Simulation summary

r²SCAN predicts that the (1 0 0) face of tetragonal AgYTe$_{2}$ (P$\bar{4}$2$_{1}$m) (10.4 Å film) has an E$_{vac}$ − E$_{CBM}$ of 4.61 eV.
PBEsol predicts that a neutral Hf vacancy defect (next to 4 S and 2 Se) in a sheet of HfSSe (27-atom cell) has a thickness t measured between outermost atomic centres of 3.631 Å, an average outward breathing displacement of the defect's nearest neighbours of 0.328 Å and a maximum host-atom displacement of 1.600 Å.
PBE gives F substituting for O (site 1 of 3) in a sheet of PAsO4 (1 in 16) a cell parameter a of 5.080 Å, a thickness t measured between outermost atomic centres of 5.220 Å, an average distance from the dopant site to its nearest neighbor of 1.560 Å and a relative change in area per atom of 4.272 %.
Stillinger-Weber (force field) predicts that Hg2ZnTe3 (Cc) has a B$_{0}$ of 46 GPa.